Simulation summary

LDA predicts that CaPdGa₂Si (I4mm) has a density of states within about 0.2 eV of the Fermi level of 0.338 states/eV per atom.